Calculated properties

- Li4Ta3NbO12 (R3), at 300 K: r2SCAN median mean free path of heat-carrying phonons 24 nm, median velocity of the phonons responsible for heat conduction 3.1 km s⁻¹, median relaxation time of heat-carrying phonons 6.8 ps
- Ni2Co(PO4)2 (P21), at 300 K: r2SCAN+U median mean free path of heat-carrying phonons 39 nm, median velocity of the phonons responsible for heat conduction 3.3 km s⁻¹, median relaxation time of heat-carrying phonons 9.9 ps
- CaAlAsO (P63mc, hexagonal): r2SCAN (remark: without LO-TO splitting) maximum zone-center phonon frequency (no LO-TO splitting) 795 1/cm
- Sr6CaZr(BO3)6 (R-3, rhombohedral), at a temperature of 300 K: r2SCAN force from third-order IFCs as % of that from second-order IFCs at classical thermal displacements 14, % of heat-carrying phonon scattering from 4ph processes 15, percentage contribution of tunneling to thermal conductivity 36